Within r²SCAN, Mo-doped ZnO (P63mc, 1.39% of Zn sites substituted, 5.9×10²⁰ cm⁻³) (periodic impurity array (q = 0), undoped r2SCAN latt. params., site sym. 3m, w/o SOC) (remark: the same calculation in HSE06 missed its lab check) is found to have an optical effective mass of the electrons of 0.480 m_e and a unscreened plasma energy of 1.84 eV.